{"formula": "As2 O1 S2", "sg": "No. 5", "xc": "PBEsol+D3(BJ)", "remark": "doubtful", "hole mass (harmonic mean over directions) [m_e]": 1.491}
{"formula": "ordered Cu2Zn0.5Cd0.5SiS2Se2", "sg": "No. 1", "xc": "SCAN+rVV10", "hole mass (harmonic mean over directions) [m_e]": 0.462}
{"formula": "Hg4Se3S", "sg": "Pm", "xc": "HSE06+D3(BJ)", "hole mass (harmonic mean over directions) [m_e]": 0.655}
{"formula": "O4 Pt1 Sn1", "sg": "No. 12", "case": "2D sheet, 1 layer thick", "xc": "OFR2", "remark": "doubtful", "hole mass (harmonic mean over directions) [m_e]": 1.620}
{"formula": "Cl4 Na1 O1 Ta1", "sg": "No. 12", "case": "2D sheet, 1 layer thick", "xc": "MVS", "remark": "doubtful", "hole mass (harmonic mean over directions) [m_e]": 2.505}
{"formula": "ordered Cs1.5Rb0.5TlCl5", "sg": "No. 25", "xc": "r2SCAN", "remark": "doubtful", "hole mass (harmonic mean over directions) [m_e]": 2.146}
{"formula": "ordered Sn0.5Ge0.5Si2N4", "sg": "No. 6", "xc": "r2SCAN", "remark": "doubtful", "hole mass (harmonic mean over directions) [m_e]": 1.409}
{"formula": "Bi1 Sb1 Se2 Te1", "sg": "No. 11", "xc": "rVV10", "remark": "doubtful: the gap is so narrow that the bands may be inverted", "hole mass (harmonic mean over directions) [m_e]": 0.152}
{"formula": "ordered Sc0.3In0.1Ga0.2Al0.4N", "sg": "No. 5", "xc": "MS0", "hole mass (harmonic mean over directions) [m_e]": 3.605}
{"formula": "Sb5As3Se12", "sg": "Pm", "xc": "r2SCAN+D3(BJ)", "hole mass (harmonic mean over directions) [m_e]": 0.759, "energy of mixing from Sb2Se3 and As2Se3 in the Pnma structure [meV/atom]": 12.59}
{"formula": "AgBSe2", "sg": "I-42d", "xc": "PBEsol", "remark": "doubtful", "hole mass (harmonic mean over directions) [m_e]": 0.324}
{"formula": "Na2LaSbTe4", "sg": "P2/m", "xc": "r2SCAN+D3(BJ)-ATM", "hole mass (harmonic mean over directions) [m_e]": 0.340}
{"formula": "Al10As8BiP", "sg": "P-4", "xc": "HSE06", "hole mass (harmonic mean over directions) [m_e]": 0.258, "energy of mixing from Al5As4Bi and Al5As4P in the I-4 structure [meV/atom]": 8.872}
{"formula": "ordered SnS1.2Se0.8", "sg": "No. 12", "xc": "LDA", "hole mass (harmonic mean over directions) [m_e]": 0.686}
{"formula": "ordered Ga0.75Al0.25P0.5Sb0.25As0.25", "sg": "No. 1", "xc": "PBEsol", "remark": "doubtful: the gap is so narrow that the bands may be inverted", "hole mass (harmonic mean over directions) [m_e]": 0.130}
{"formula": "Li2UBr6", "sg": "P-31c", "case": "sheet, 1 layer", "xc": "r2SCAN+D3(BJ)", "remark": "not the ground state", "hole mass (harmonic mean over directions) [m_e]": 5.083, "largest spin moment on one atom [μB]": 1.958}
{"formula": "N2 S1 Te2 Y4", "sg": "No. 12", "xc": "PBEsol", "hole mass (harmonic mean over directions) [m_e]": 0.320, "median energy of the optical transitions [eV]": 4.435}
{"formula": "SnPb5O8", "sg": "P-1", "xc": "HSE06", "remark": "doubtful", "hole mass (harmonic mean over directions) [m_e]": 1.427}
{"formula": "ordered SrBiCuS2Te0.5Se0.5", "sg": "No. 38", "xc": "PBEsol", "hole mass (harmonic mean over directions) [m_e]": 0.611}
{"formula": "I1 O6 Rh1 Sr1", "sg": "No. 149", "xc": "r2SCAN+rVV10", "hole mass (harmonic mean over directions) [m_e]": 3.424}
{"formula": "Mg2Zn3STe4", "sg": "R3m", "xc": "LDA", "hole mass (harmonic mean over directions) [m_e]": 0.262, "shear modulus (Hill average) [GPa]": 19.09, "Young's modulus (Hill average) [GPa]": 50.94, "elastic constant C11 [GPa]": 83.68, "elastic constant C12 [GPa]": 38.81}
{"formula": "Ag1 Au1 Hg1 O4", "sg": "No. 2", "xc": "optB88-vdW", "hole mass (harmonic mean over directions) [m_e]": 2.485}
{"formula": "Ag2 Mg1 Si1 Te4", "sg": "No. 121", "xc": "TASK", "hole mass (harmonic mean over directions) [m_e]": 0.369}
{"formula": "N3 W1 Y1", "sg": "No. 12", "xc": "PBEsol", "remark": "doubtful: the gap is so narrow that the bands may be inverted", "hole mass (harmonic mean over directions) [m_e]": 0.822}
{"formula": "ordered KInI2.5Br0.5", "sg": "No. 1", "xc": "PBEsol", "hole mass (harmonic mean over directions) [m_e]": 0.655, "energy of mixing from KInI3 and KInBr3 in the R3 structure [meV/atom]": 3.173}
{"formula": "ordered In0.6Al0.4P0.8As0.2", "sg": "No. 44", "xc": "r2SCAN+SOC", "hole mass (harmonic mean over directions) [m_e]": 0.252}
{"formula": "KNaPuCl6", "sg": "Cm", "xc": "r2SCAN", "remark": "doubtful: the cell isn't fully relaxed", "hole mass (harmonic mean over directions) [m_e]": 4.428, "largest spin moment on one atom [μB]": 4.111, "energy of mixing from K2PuCl6 and Na2PuCl6 in the C2/m structure [meV/atom]": -17.45}
{"formula": "Ba1 I2 S1 Sr1", "sg": "No. 1", "xc": "rVV10", "hole mass (harmonic mean over directions) [m_e]": 0.676, "energy of mixing from Sr2SI2 and Ba2SI2 in the R-3m structure [meV/atom]": 6.267}
{"formula": "Cd1 Pb3 S1 Se3", "sg": "No. 44", "case": "2D sheet, 2 ML", "xc": "optB88-vdW", "hole mass (harmonic mean over directions) [m_e]": 0.224}
{"formula": "Al2 As3 Ga1", "sg": "No. 36", "xc": "LDA", "hole mass (harmonic mean over directions) [m_e]": 0.216}
{"formula": "Br3 Cs1 Pd1", "sg": "No. 15", "xc": "LDA", "remark": "doubtful", "hole mass (harmonic mean over directions) [m_e]": 3.354}
{"formula": "ordered Al0.5Ga1.5Se3", "sg": "No. 8", "xc": "PBEsol+D3(BJ)", "hole mass (harmonic mean over directions) [m_e]": 0.490}